First-principles data

[rev-vdW-DF2] NbPtS2Se2 in Cm, no. 8: average volume per atom = 20.4 Å3/atom
[DFT-PBEsol] SrCr2O5 in P21/m, no. 11: average volume per atom = 12.6 Å3/atom
[DFT-r2SCAN] RbVN2 in Fd-3m: average volume per atom = 17.6 Å3/atom
[SevenNet-0 (machine-learned potential)] AgSeO2F in P21/m, no. 11: average volume per atom = 17.2 Å3/atom
[optB88-vdW] Mg2Zn5Se2Te5 in R3m, no. 160: average volume per atom = 29.3 Å3/atom
[SCAN+rVV10] Pd2AuIn in P4/mmm, no. 123: average volume per atom = 16.2 Å3/atom
[r²SCAN+D3(BJ)] ordered ScSe0.2S0.8 in Immm, no. 71: average volume per atom = 17.9 Å3/atom
[PET-OMat-S (machine-learned potential)] Ti6W5Al in Immm, -3% uniaxial strain along [100]: average volume per atom = 16.0 Å3/atom
[PET-OMAD-S (machine-learned potential)] Sr10N4SeS3 in P1, no. 1, (010)-plane biaxial strain: -1%: average volume per atom = 24.4 Å3/atom
[DFT-r2SCAN] Hf5RhRu4 in P4/mmm, no. 123, (001)-plane biaxial strain: -1%: average volume per atom = 16.6 Å3/atom
[DFT-PBEsol] Au6Pd2Sn3Sb in Pmm2, no. 25: average volume per atom = 21.7 Å3/atom
[SCAN] Ga2Al2PAs3 in P3m1, no. 156: average volume per atom = 22.2 Å3/atom
[DFT-r2SCAN] Cu2ZrTe3 in Imm2, no. 44, pressurized to 2 GPa: average volume per atom = 27.8 Å3/atom
[DFT-HSE06] GaVO4 in I41/amd, no. 141: average volume per atom = 11.4 Å3/atom
[r²SCAN+D3(BJ)] InSb4Te7 in P-3m1, no. 164, (0001)-plane biaxial strain: -1.6%: average volume per atom = 31.6 Å3/atom
[WC] ilmenite-type ZnSnO3 in R-3, no. 148: average volume per atom = 11.6 Å3/atom